Simulation summary

amorphous WO3 with 4.1 OH per nm² (a model of tungsten's native oxide), reaction O-H* + MoCl5 → O-MoCl4* + HCl, 1.46 nm² cell by r2SCAN+rVV10 (remark: one patch of a glass that a learned potential made) => Bader atomic charge of the H atom taking part in the reaction, at the transition state 0.38 e, Bader atomic charge of the Mo atom taking part in the reaction, at the transition state 2.18 e, Bader atomic charge of the Cl atom taking part in the reaction, at the transition state -0.36 e
a-HfO$_2$ (6.7 OH/nm²), reaction O-H* + Ru(EtCp)(NC4H4) → O-Ru(EtCp)* + pyrrole (Ru(EtCp)(NC4H4) = (ethylcyclopentadienyl)(pyrrolyl)ruthenium), surface cell area 1.19 nm² by r2SCAN+rVV10 (remark: one patch of a glass that a learned potential made) => Bader atomic charge of the H atom taking part in the reaction, at the transition state 0.57 e, Bader atomic charge of the Ru atom taking part in the reaction, at the transition state 0.74 e, Bader atomic charge of the N atom taking part in the reaction, at the transition state -1.31 e
amorphous Si$_3$N$_4$ film surface with NH$_2$ and NH site densities of 4.3 and 4.3 nm⁻², respectively, reaction N-H* + MoCl5 → N-MoCl4* + HCl at a full inhibitor layer of butylamine (bound by BuNH2 → C4H11N*; 1.7 per nm²), surface cell area 1.16 nm² by r2SCAN+rVV10 (remark: an unconfirmed saddle; one patch of a glass that a learned potential made; the slab has a lower form) => Bader atomic charge of the H atom taking part in the reaction, at the transition state 0.45 e, Bader atomic charge of the Mo atom taking part in the reaction, at the transition state 2.09 e, Bader atomic charge of the Cl atom taking part in the reaction, at the transition state -0.74 e
a-TiO$_2$ (4.1 OH/nm²), reaction O-H* + TiCl4 → O-TiCl3* + HCl at a full inhibitor layer of bis(dimethylamino)dimethylsilane (bound by SiMe2(NMe2)2 + H* → SiC4H12N* + C2H7N; 2.0 per nm²), less one molecule per cell,, surface cell area 1.46 nm² by r2SCAN+rVV10 (remark: one patch of a glass that a learned potential made) => Bader atomic charge of the H atom taking part in the reaction, at the transition state 0.63 e, Bader atomic charge of the Ti atom taking part in the reaction, at the transition state 2.13 e, Bader atomic charge of the Cl atom taking part in the reaction, at the transition state -0.64 e
a-Al$_2$O$_3$ (7.2 OH/nm²), reaction O-H* + AlMe2(OiPr) → O-AlMe2* + iPrOH (AlMe2(OiPr) = isopropoxodimethylaluminium) at a full inhibitor layer of aniline (bound by aniline + OH* → C6H6N* + H2O; 4.5 per nm²), surface cell area 1.11 nm² by r2SCAN+rVV10 (remark: one patch of a glass that a learned potential made; the slab has a lower form) => Bader atomic charge of the H atom taking part in the reaction, at the transition state 0.63 e, Bader atomic charge of the Al atom taking part in the reaction, at the transition state 2.47 e
a-SiO$_2$ (4.1 OH/nm²), reaction O-H* + RuO4 → O-RuO3(OH)* at a full inhibitor layer of butylphosphonic acid (bound by BuPO3H2 + OH* → PC4H10O3* + H2O; 3.4 per nm²), less one molecule per cell,, surface cell area 1.45 nm² by r2SCAN+rVV10 (remark: an unconfirmed saddle; one patch of a glass that a learned potential made; the slab has a lower form) => Bader atomic charge of the H atom taking part in the reaction, at the transition state 0.64 e, Bader atomic charge of the Ru atom taking part in the reaction, at the transition state 2.44 e
a-InGaZnO$_4$ (6.9 OH/nm²), reaction O-H* + AlMe2(OiPr) → O-AlMe(OiPr)* + CH4 (first ligand exchange), cell area 1.16 nm² by r2SCAN+rVV10 (remark: one patch of a glass that a learned potential made; the saddle covers only part of the step; charges from the smooth valence density) => effective Bader charge at the TS geometry of the H atom taking part in the reaction 0.35 e, effective Bader charge at the TS geometry of the Al atom taking part in the reaction 2.39 e, effective Bader charge at the TS geometry of the C atom taking part in the reaction -0.48 e
pristine W(110), reaction [C6H5N]H* + Ta(NMe2)5 → [C6H5N]Ta(NMe2)4* + HNMe2 (Ta(NMe2)5 = pentakis(dimethylamido)tantalum) at a full inhibitor layer of aniline (bound by aniline → C6H6N* + ½ H2; 2.0 per nm²), surface cell area 1.48 nm² by r2SCAN+rVV10 (remark: an unconfirmed saddle) => Bader atomic charge of the H atom taking part in the reaction, at the transition state 0.49 e, Bader atomic charge of the Ta atom taking part in the reaction, at the transition state 2.62 e